With r²SCAN ΔSCF on r²SCAN+rVV10 geometries, we obtain for a surface Zn atom (bonded to 2 F and O, and to Cl of the adsorbate; 1.3 Å below the adsorbate-free surface's top heavy atom) beside reacted BCl3 (split into BCl2 (on O) and Cl (on Zn)) on ZnO(101̄0) (wurtzite), fluorinated, 11.9 F per square nanometre (adsorbate coverage of 0.75 per nm²) (remark: its lab check passed, but had no case like this; the surface is metastable, as it has a lower form; its calibration, in a metal, may not carry over; other products may be lower) a binding energy Eb of the zinc 2p3/2 level with respect to the vacuum level of the surface without adsorbates (calibrated to one measured line) of 1028.60 eV.